First-principles data

crystal & space group & case & functional & result \\
\hline
MgSn₂B₂O₈ & P1̄ & - & r²SCAN+rVV10 & formation energy per atom -2.2 eV atom⁻¹ \\
ZnNiSi₂O₆ & Pbca & neutral vacancy on the nickel sublattice (VNi) & r²SCAN+U & change in total supercell magnetisation on introducing a vacancy 4 μB \\
Ag40PbSi7O32 & Cm & - & r²SCANh & volume 14 Å³ per atom \\
Zr₅CrSb₂ & I4/mcm & - & DFT-r2SCAN & net magnetic moment μ 0.0 Bohr magnetons per atom \\
BaAgTeF & P4/nmm & - & derived from a search for surface states (r²SCAN+rVV10) & semilocal Eg(surface)/Eg(bulk) 85 % \\
LaY3O6 & Ia-3 & interstitial F & r²SCAN, against HSE06's band edges & defect acceptor level above the valence band edge 0.92 eV; deepest defect level measured from the nearest band edge 0.92 eV \\
(100)-oriented LiBeBO₃ surface & P1̄ & - & r²SCAN+rVV10 & depth of the valence band maximum below the vacuum level in semilocal DFT 7.18 eV; electron affinity (semilocal DFT) 0.21 eV \\
CaY₂Te₄ & C2/m & - & DFT-HSE06 & calculated Eg^dir 1.86 eV; calculated band gap in the presence of spin-orbit coupling 1.22 eV \\